First-principles data

According to PBE, AgLiO (P63/mmc) (remark: without LO-TO splitting) has a top optical phonon of 588 cm-1.
At the PBE+D3 level, demicheleite-(Br) (BiSBr) (Pnma) (+3% biaxial strain in the (100) plane) (remark: doubtful) shows a hole mass (harmonic mean over directions) of 0.909 m_e.
At the PBEsol level, Al3V3N8 (Pm) (+1.5% biaxial strain in the (100) plane) shows a longest distance from V to its first shell of neighbours of 2.197 Å and a strain normal to the (100) plane of -1.313 %.
At the PBE level, TaP (P-6m2) shows a density of 11.05 g/cm³, a mean distance to the nearest neighbour of 2.541 Å, a lattice constant a of 3.320 Å, a lattice constant c of 3.336 Å and a mean distance from the Ta site to its 6 nearest neighbours of 2.541 Å. Measurements on TaP (NbAs type, I41md) find a density of 10.9 g/cm³.